DFT results

1. monoclinic K2NaBO3 (C2, no. 5): r2SCAN electron density of states mass 0.55 m_e, effective density of conduction states at 300 K 1e+19 per cm³, distance to the next conduction band 2.39 eV, hole mass 22 m_e, hole density of states mass 24 m_e, effective density of valence states at 300 K 2.9e+21 per cm³